formula & space group & theory & result \\
\hline
GaMgAgSe$_{3}$ & Cm, monoclinic & r²SCAN+rVV10 & largest coupling of a longitudinal thickness vibration 0.8 %; largest longitudinal piezoelectric strain coefficient 5.0 pC/N; largest longitudinal piezoelectric stress coefficient 0.23 C/m²; largest transverse coefficient e31,f of a clamped film 0.26 C/m²; largest longitudinal piezoelectric voltage coefficient 65.8 mV m/N; largest harvesting figure e31,f²/ε 0.9 GPa \\
GaInTeO$_{6}$ & P321, trigonal & DFT-r2SCAN & largest coupling of a longitudinal thickness vibration 0.0 %; largest longitudinal piezoelectric strain coefficient 0.6 pC/N; largest longitudinal piezoelectric stress coefficient 0.08 C/m²; largest transverse coefficient e31,f of a clamped film 0.23 C/m²; largest longitudinal piezoelectric voltage coefficient 5.8 mV m/N; largest harvesting figure e31,f²/ε 0.5 GPa \\
KBaCoF6 & F-43m & r²SCAN+U & largest coupling of a longitudinal thickness vibration 0.0 %; largest longitudinal piezoelectric strain coefficient 0.7 pC/N; largest longitudinal piezoelectric stress coefficient 0.03 C/m²; largest transverse coefficient e31,f of a clamped film 0.03 C/m²; largest longitudinal piezoelectric voltage coefficient 10.4 mV m/N; largest harvesting figure e31,f²/ε 0.0 GPa \\
chalcopyrite Ga$_{0.5}$Al$_{0.5}$As & - & r²SCAN+rVV10 & largest coupling of a longitudinal thickness vibration 0.1 %; largest longitudinal piezoelectric strain coefficient 1.18 pC/N; largest longitudinal piezoelectric stress coefficient 0.14 C/m²; largest transverse coefficient e31,f of a clamped film 0.12 C/m²; largest longitudinal piezoelectric voltage coefficient 11.5 mV m/N; largest harvesting figure e31,f²/ε 0.1 GPa \\
Ni$_{2}$CdTeO$_{6}$ & R3, rhombohedral & r²SCAN+U, with HSE06's ε∞ & largest coupling of a longitudinal thickness vibration 1.2 %; largest longitudinal piezoelectric voltage coefficient 47.3 mV m/N; largest harvesting figure e31,f²/ε 5.3 GPa; largest coupling of a shear thickness vibration 4.3 % \\
Mo$_{2}$ZnO$_{7}$ & P2$_{1}$, monoclinic & DFT-r2SCAN & largest coupling of a longitudinal thickness vibration 3.9 %; largest longitudinal piezoelectric strain coefficient 9.2 pC/N; largest longitudinal piezoelectric stress coefficient 0.26 C/m²; largest transverse coefficient e31,f of a clamped film 0.35 C/m²; largest longitudinal piezoelectric voltage coefficient 138.5 mV m/N; largest harvesting figure e31,f²/ε 1.9 GPa \\
BiTeO$_{4}$ & Cc, monoclinic & r²SCAN+rVV10 & largest coupling of a longitudinal thickness vibration 11.1 %; largest longitudinal piezoelectric strain coefficient 29.83 pC/N; largest longitudinal piezoelectric stress coefficient 2.86 C/m²; largest transverse coefficient e31,f of a clamped film 3.53 C/m²; largest longitudinal piezoelectric voltage coefficient 75.8 mV m/N; largest harvesting figure e31,f²/ε 32.5 GPa \\
zinc telluride & - & DFT-r2SCAN & largest coupling of a longitudinal thickness vibration 0.1 %; largest longitudinal piezoelectric strain coefficient 1.7 pC/N; largest longitudinal piezoelectric stress coefficient 0.11 C/m²; largest transverse coefficient e31,f of a clamped film 0.10 C/m²; largest longitudinal piezoelectric voltage coefficient 17.9 mV m/N; largest harvesting figure e31,f²/ε 0.1 GPa \\
K2MnBr5 & Cmcm & a symmetry test for piezoelectricity & largest coupling of a longitudinal thickness vibration 0.0 %; largest longitudinal piezoelectric strain coefficient 0.0 pC/N; size of the longitudinal piezoelectric coefficient d along c 0.0 pC/N; largest longitudinal piezoelectric stress coefficient 0.00 C/m²; largest transverse coefficient e31,f of a clamped film 0.00 C/m²; largest longitudinal piezoelectric voltage coefficient 0.0 mV m/N \\